Q: What does r²SCAN+rVV10 give for the reaction Mo(CO)6 → Mo(CO)5* + CO* at a full inhibitor layer of ethanethiol (bound by EtSH → C2H5S* + ½ H2; 5.0 per nm²) on bare TiN(100) surface (surface cell area 1.78 nm²)?
A: The Bader charge of the reacting Ti atom at the transition state is 1.89 e, the Bader charge of the reacting Mo atom at the transition state is 1.37 e and the Bader charge of the reacting C atom at the transition state is 0.83 e.